Calculated properties

Compound  Space group  Method  E_f [eV/atom]
Zr5CuAs3  P6_3/mcm  r2SCAN  -0.97